DFT results

We ran DFT-HSE06 on B4 MgSe (uniaxially strained by -1.5% along [11-20]) and found that its electron effective mass m* is 0.21 m0.

We ran vdW-DF-C09 on ordered NaZnAs0.5P0.5 (#115) (remark: doubtful: the gap is so narrow that the bands may be inverted) and found that its electron effective mass m* is 0.02 m0.